First-principles data

* Ti₆C₂O (space group P4₂/mnm, tetragonal): r²SCAN ε′(633 nm) 4.3, Im(ε) at 633 nm 17
* Y2Au4Zn3Al (space group P-4m2): r²SCAN unscreened free-carrier plasma energy ħω_p 5.02 eV, lowest bare plasma energy over all polarisations 2.67 eV, lowest plasmon energy 10.96 eV, plasmonic quality factor −ε1/ε2 at 633 nm 1.2, solar absorptance αs (opaque) 29 %, visible transmittance T_vis at a film thickness of 10 nm 42 %
* YNi₂In₂ (space group P4/nmm, tetragonal): r²SCAN orbital-resolved DOS at EF for Y 4d (eV⁻¹ per Y atom) 0.88, orbital-resolved DOS at EF for Ni 3d (eV⁻¹ per Ni atom) 0.65, orbital-resolved DOS at EF for In 5s (eV⁻¹ per In atom) 0.049, orbital-resolved DOS at EF for In 5p (eV⁻¹ per In atom) 0.46
* wurtzite BeS (space group P6₃mc, hexagonal): r2SCAN + SOC r2SCAN band gap with spin-orbit coupling 4.06 eV; vs expt.: BeS (F-43m): band gap = 5.5 eV
* Ni₂Si₃ (space group P6₃/mmc, hexagonal): r²SCAN optical absorption per unit volume of a small spherical particle in water between 400 and 700 nm 13 μm²/μm³, optical absorption per unit volume of a small spherical particle in water between 700 and 1350 nm 8.2 μm²/μm³
* GdCuOSe (space group P4/nmm): r2SCAN shifted to the HSE06 gap n⊥c (λ = 589 nm) 2.88, nc(589 nm) 2.74
* YScSi2O7 (space group C2): HSE06 calculated Eg^dir 6.77 eV, calculated electronic band gap Eg with SOC included 6.68 eV
* Ti₅VMn₆ (space group Immm, orthorhombic): r²SCAN DOS at the Fermi level 0.83 per eV per atom
* Pd₂PtSb (space group F4̄3m, cubic): r²SCAN atomic volume 16.4 Å3/atom
* Pr₂H₄S (space group R3̄m, rhombohedral): r²SCAN ab-plane effective electron mass 0.56 mₑ, me* along c 0.47 mₑ
* Pb₂NpS₄ (space group Pbam, orthorhombic): r2SCAN+rVV10 average Bader charge of Pb 1.10 e, average Bader charge of Np 2.04 e, average Bader charge of S -1.06 e
* C16H13Cl2FN2OS (space group P-1): r2SCAN+rVV10 hole effective mass mh* at 18° to the [110] axis 4.7 mₑ, hole effective mass mh* at 30° to the [11̄0] axis 11 mₑ, hole effective mass mh* at 8° to the [011] axis 30 mₑ
* Ni₂Cu (space group P3̄m1, trigonal): r²SCAN ε′(633 nm) -13, Im(ε) at 633 nm 19
* BaRhAs (space group P2₁3, cubic): r2SCAN+rVV10 average Bader charge of Ba 1.25 e, average Bader charge of Rh -0.67 e, average Bader charge of As -0.58 e
* SrFeOSe (space group Cmc21): r²SCAN density-of-states mass of conduction electrons 1.3 mₑ, conduction-band effective DOS at room temperature 3.8e+19 cm⁻³, energy difference from the first conduction band to the next with the same spin 0.21 eV, hole eff. mass 14 mₑ, mh* (DOS) 20 mₑ, effective density of states at the valence band edge at room temperature 2.2e+21 cm⁻³
* Zr₅TiN₆ (space group C2/m, monoclinic): r²SCAN ε′(633 nm) -12, Im(ε) at 633 nm 2.6
* SnBi₂As₃ (space group I4/mmm, tetragonal): r2SCAN+rVV10 unscreened free-carrier plasma energy ħω_p 5.91 eV, lowest bare plasma energy over all polarisations 5.69 eV, lowest plasmon energy 5.78 eV, plasmonic quality factor −ε1/ε2 at 633 nm 1.9, solar absorptance αs (opaque) 14 %, visible transmittance T_vis at a film thickness of 10 nm 11 %
* NdCu₃Fe₄O₁₂ (space group Im3̄, cubic): r2SCAN+U Cu–O nearest-neighbor distance 1.86 Å, Fe–O nearest-neighbor distance 2.00 Å, Nd–O nearest-neighbor distance 2.61 Å
* Rb2SiTe3O12 (space group R-3m): r²SCAN electron effective mass 0.34 mₑ
* HfPdGe (space group P2₁/m, monoclinic): r²SCAN C46 1.9 GPa
* SrLaON (space group Pmma): r²SCAN formation energy -2.16 eV/atom
* Pd₈Sn₂Se (space group C2/m, monoclinic): r²SCAN optical absorption per unit volume of a small spherical particle in water between 400 and 700 nm 21 μm²/μm³, optical absorption per unit volume of a small spherical particle in water between 700 and 1350 nm 5.1 μm²/μm³
* Ag₂MgSiS₄ (space group I4̄, tetragonal): r²SCAN effective mass of holes in the a–b plane 1.2 mₑ, mh* along c 2.7 mₑ
* NdMnPO (space group P4/nmm, tetragonal): r²SCAN ⟨V_Bader⟩(Nd) 17.7 Å³, ⟨V_Bader⟩(Mn) 12.7 Å³, ⟨V_Bader⟩(P) 26.4 Å³, ⟨V_Bader⟩(O) 13.1 Å³